Computed values

crystal  case  theory  bond distance between the cobalt centre and the carboxyl O donor atom [Å]  Co–OOH distance [Å]  shortest Co–O(aqua) bond length [Å]  d_max(Co–OH2) [Å]
aqueous [Co(C3H2O4)(OH)(H2O)3]  octahedral, singlet, ligand bound by 2 carboxyl O; ligand, in any protonation state: malonate  B3LYP-D4/C-PCM with no outer waters  1.869  1.845  1.969  2.011